Calculated properties

We ran r2SCAN meta-GGA on potassium hexafluorotechnetate(IV) (K₂TcF₆) (P3̄m1) and found that its magnitude of the Tc quadrupole coupling constant is 7.11 MHz, its max. NQR freq. (Tc) is 1.18 MHz, its electric field gradient V_zz at F is 10.3 ×10²¹ V/m² and its F quadrupolar asymmetry parameter η_Q is 0.10.
We ran r2SCAN+rVV10 on SrMgTe₂ (R3̄m) and found that its magnitude of the Mg quadrupole coupling constant is 0.858 MHz, its max. NQR freq. (Mg) is 0.257 MHz, its electric field gradient V_zz at Te is -2.50 ×10²¹ V/m² and its Te quadrupolar asymmetry parameter η_Q is 0.00.